{"compound": "low-cristobalite SiO2 (101) facet terminated by single silanols at 4.9/nm²", "system": "N atom (in C12H16HfN; bonded to 2 H and Hf; accepting 2 H bonds from O) of the adsorbed product of the step O-Hf(MeCp)2(OMe)* + NH3 → O-Hf(MeCp)2(NH2)* + MeOH (earlier: Hf(MeCp)2Me(OMe) binds at O-H and loses Me as CH4), coverage = 0.61/nm2", "method": "HSE06 ΔSCF on r2SCAN+rVV10 geometries", "remark": "not checked against measurements; the product may have lower forms", "N 1s XPS peak shift in binding energy, referenced to N with 3 bonded H neighbours in NH3 vapour [eV]": -2.09}